With LDA, we obtain for a v_S^{0} center (next to 2 Nb and 1 Sn) in SnNbVS6 (space group Cm, #8) (27 atoms per supercell) a density of states within about 0.4 eV of the Fermi level of 0.504 states/eV per atom, a spin polarisation near the Fermi level of 5.65 %, a net spin moment of the cell of 0.478 μB and a largest spin moment on one atom of 0.363 μB.
With LDA, we obtain for the (010) surface of TaMo (space group Cmmm) (11.6 Å film) a computed band gap of 0.00 eV.
Calculations on Ga3AlB2P6 (space group Cm) with PBE yield an energy of formation of -0.28 eV per atom.
Calculations on rock-salt YSb (space group Fm-3m) with r2SCAN+rVV10 yield a density of states within about 0.2 eV of the Fermi level of 0.118 states/eV per atom.
Calculations on Hf2Zr2CN3 (space group R3m, #160) with PBE yield a density of states within about 0.4 eV of the Fermi level of 0.288 states/eV per atom.
Calculations on a V_As^{0} center (site 1 of 5) in Al6PAs5 (space group Cm, #8) (24 atoms per supercell) with r²SCAN yield a computed widest gap near the Fermi level of 0.406 eV and a computed gap between filled and empty levels of 0.000 eV.
Calculations on the (11-20) Hg2SeTe surface (space group P3m1, #156) (6.6 Å thin film) with PBE+D3(BJ) yield an ionization potential of 5.21 eV.
Calculations on FeNiN (space group P4/mmm) with PBE yield a lattice constant a of 2.794 Å and a lattice constant c of 3.729 Å. As measured, it has a = 2.83, c = 3.713 Å (filled-up AuCu I type (tP3)).